HgSiF6 (R-3)
functional: r2SCAN meta-GGA
ΔEf: -2.74 eV atom⁻¹

ScAlSn (Cmcm)
functional: r2SCAN meta-GGA
ΔEf: -0.41 eV atom⁻¹

HfNb4SnC4 (R-3m)
functional: DFT (PBEsol)
ΔEf: -0.69 eV atom⁻¹

ScAl2B6 (P6/mmm)
functional: r2SCAN meta-GGA
ΔEf: -0.34 eV atom⁻¹

HfTe2Se (P21/m)
functional: r2SCAN+rVV10
ΔEf: -0.88 eV atom⁻¹

TaNbN2Cl2 (Pmm2)
functional: r2SCAN+rVV10
ΔEf: -1.42 eV atom⁻¹

CuIn3S5 (C222)
functional: HSE06+D3
ΔEf: -0.58 eV atom⁻¹

Ba3Pd2 (R3m)
functional: r2SCAN meta-GGA
ΔEf: -0.47 eV atom⁻¹